Calculated properties

We ran r2SCAN+rVV10 on LaRhBr (R-3m) and found that its Vzz(Br) is -0.85 ×10²¹ V/m², its EFG asymmetry parameter η at the Br site is 0.00, its magnitude of the Br quadrupole coupling constant is 6.32 MHz and its highest ν_NQR(Br) is 3.16 MHz.
We ran DFT-r2SCAN on Pd2Pt3Zn2 (C2/m) and found that its unscreened Drude plasma energy is 4.59 eV, its unscreened plasma energy (minimum over polarisation directions) is 4.18 eV, its energy of the lowest-lying plasmon is 22.62 eV, its plasmonic figure of merit −ε′/ε″ at 633 nm is 0.65, its solar energy absorption of an opaque layer is 31 % and its visible transmittance T_vis at a film thickness of 10 nm is 24 %.
We ran DFT-r2SCAN on NiAs-type MnSe and found that its Mn–Se nearest-neighbor distance is 2.70 Å.
When SrAgSBr (R-3m) is calculated with r2SCAN+rVV10, the Vzz(S) is 0.27 ×10²¹ V/m², the EFG asymmetry parameter η at the S site is 0.00, the magnitude of the S quadrupole coupling constant is 0.456 MHz, the highest ν_NQR(S) is 0.228 MHz, the Vzz(Br) is 0.058 ×10²¹ V/m² and the EFG asymmetry parameter η at the Br site is 0.00.
We ran r2SCAN+U+rVV10 on BaCu2MnCl8 (C2/m) and found that its valence band edge splitting ΔEv between spin channels is 0.38 eV and its CBM offset between the two spin channels is 3.79 eV.
When IrPS (Pca21) is calculated with DFT-r2SCAN, the band gap pressure coefficient is -7.0 meV/GPa, the calculated hydrostatic deformation potential of the gap (dE_g/dlnV) is 1.41 eV, the calculated derivative of the smallest direct gap with respect to ln V is -2.49 eV and the modulus of hydrostatic compression is 201 GPa.
We ran DFT-HSE06 on Se (Pbam) and found that its calculated VBM–CBM gap is 0.00 eV. As measured, Se (grey (trigonal), P3121) has a band gap of 1.8 eV.
We ran r2SCAN+U on KLiPu2O4 (Cmcm) and found that its average Bader volume of K is 20.0 Å3, its average Bader volume of Li is 2.9 Å3, its average Bader volume of Pu is 19.0 Å3 and its average Bader volume of O is 16.1 Å3.
When Y2Zr2O7 (C2/m) is calculated with DFT-r2SCAN, the m*h (11° off [10−1]) is 1.6 m0, the hole effective mass along the b axis is 2.8 m0 and the m*h (2° off [101]) is 4.9 m0.
We ran DFT-HSE06 on CsRbSiO3 (C2/m) and found that its calculated VBM–CBM gap is 5.58 eV.
When Y3AgAu2In3 (P-62m) is calculated with DFT-r2SCAN, the total DOS at the Fermi energy calculated with SOC is 0.33 per eV per atom.
When Sc4Ni2PdIn (R-3m) is calculated with DFT-r2SCAN, the average Bader volume of Sc is 11.4 Å3, the average Bader volume of Ni is 22.1 Å3, the average Bader volume of Pd is 26.5 Å3 and the average Bader volume of In is 26.8 Å3.
When LiNpVO6 (P-1) is calculated with DFT-HSE06, the calculated VBM–CBM gap is 3.61 eV.
When YAuGa (Imm2) is calculated with DFT-r2SCAN, the ΔHf is -0.92 eV/atom.
When Y2CuAu (Amm2) is calculated with DFT-r2SCAN, the ΔHf is -0.59 eV/atom.
When K2Cu(SeO4)2 (P-1) is calculated with r2SCAN+U, the Cu atomic magnetic moment μ(Cu) is 0.71 μB.